First-principles data

Ag2ZnS2 [P21/c]
functional: DFT-PBEsol
polycrystalline shear modulus in the Voigt-Reuss-Hill approximation: 9.23 GPa
E_VRH: 26.62 GPa
Poisson's ratio (Voigt–Reuss–Hill average): 0.442
longitudinal wave velocity of the polycrystalline aggregate: 3.770 km s⁻¹
transverse sound velocity v_t of the polycrystalline aggregate: 1.218 km s⁻¹

Ru-Ga compound Ru8Ga [I4/mmm, No. 139], with the lattice vectors of Cu8Ga
functional: PET-OMat-S (machine-learned potential)
polycrystalline shear modulus in the Voigt-Reuss-Hill approximation: 219.2 GPa
E_VRH: 577.0 GPa
elastic stiffness coefficient c11: 852.5 GPa
elastic stiffness coefficient c12: 313.1 GPa
elastic stiffness coefficient c13: 415.7 GPa
elastic stiffness coefficient c33: 717.8 GPa

TcOF4 [C2/c, No. 15]
functional: rVV10
polycrystalline shear modulus in the Voigt-Reuss-Hill approximation: 9.06 GPa
E_VRH: 23.27 GPa
Poisson's ratio (Voigt–Reuss–Hill average): 0.284

Ni-Au-Ag-In compound NiAuAg3In [P-6m2, No. 187]
functional: PET-OMat-S (machine-learned potential)
polycrystalline shear modulus in the Voigt-Reuss-Hill approximation: 17.68 GPa
E_VRH: 50.06 GPa
elastic stiffness coefficient c11: 142.6 GPa
elastic stiffness coefficient c12: 106.5 GPa
elastic stiffness coefficient c13: 56.96 GPa
elastic stiffness coefficient c33: 169.6 GPa